Computed values

Crystal & Symmetry & System & Theory & Remark & Result \\
\hline
Rh₄CoAl₅ & P4/mmm & - & HISS & - & theoretical E_gap 0.00 eV \\
BaTa6O16 & Amm2 & Ru substituting for Ta (site 4 of 4), 16.7% Ru & HSE06 hybrid DFT & doubtful: the moment doesn't fit the electron count, so bands are partly filled on this k-mesh & theoretical energy gap between occupied and unoccupied states 0.000 eV; net spin magnetization integrated over the cell 1.667 μB; largest local magnetic moment (spin contribution) 0.912 μB \\
ZrNb₅N₆ & R32 & neutral missing Zr atom (v_Zr), 48-atom cell, chemical potentials of the pure elements & r2SCAN meta-GGA & - & defect formation energy 3.22 eV \\
TaMoSi2C4 & P3m1 & (11-20) surface, 6.3 Å film & r²SCAN+SOC & - & work function 4.47 eV \\
In₇P₅As₂ & I4̄m2 & Zn dopant on an In site (Zn_In) (site 2 of 4), site fraction 1/14 & r²SCAN+rVV10 & - & ΔE_sub 0.81 eV \\
CeTiGe & I4/mmm & (001) surface, 7.9 Å film & PET-OMat-S (machine-learned potential) & - & surface energy σ 0.41 J/m² \\
La2RuPd & Fm-3m & neutral Pd-on-La antisite, 32-atom cell & HSE12s & - & average DOS within approximately ±0.4 eV of the Fermi level 0.520 states/eV per atom \\
Hf₂TiS₆ & - & neutral missing S atom (v_S) in a sheet, supercell of 36 atoms & HISS & - & theoretical energy gap between occupied and unoccupied states 1.954 eV; net spin magnetization integrated over the cell 2 μB; largest local magnetic moment (spin contribution) 0.835 μB \\
LuPtSn & P31m & neutral Sn-on-Pt antisite (next to 3 Lu and 6 Sn), 27-atom cell, from the pure elements & PET-OMat-S (machine-learned potential) & - & defect formation energy 3.28 eV \\
TiAg₃Zn₁₂ & P4/mmm & Au dopant on an Ag site (Au_Ag) (site 1 of 2), site fraction 1/6 & SG4 & doubtful: it includes the strain energy of another functional's geometry & ΔE_sub -0.40 eV \\
Rh3CuAl4 & Pmmm & neutral Cu vacancy, 32-atom cell & r2SCAN meta-GGA & - & average DOS within approximately ±0.4 eV of the Fermi level 0.349 states/eV per atom \\
Bi₅Sb₇ & - & slab cut parallel to the (010) plane, ~13 Å slab cut parallel to the {11-20} planes of the hexagonal parent structure & BEEF-vdW & - & IP 4.51 eV \\
H₆AsNO₄ & I4̄2d & Si dopant on an As site (Si_As), site fraction 1/4 & r2SCAN meta-GGA & - & net spin magnetization integrated over the cell 1 μB \\
Ta₈Cr₁₅Mo & R3̄m & - & MS2 & - & average DOS within approximately ±0.4 eV of the Fermi level 0.960 states/eV per atom \\
IrB & P4/nmm & - & HSE06 hybrid DFT & - & theoretical E_gap 0.00 eV \\
La₈Si₅As & I4̄ & neutral missing La atom (v_La) (site 2 of 2), 28-atom cell, chemical potentials of the pure elements & HSE06 hybrid DFT & doubtful: it includes the strain energy of another functional's geometry & defect formation energy 3.14 eV \\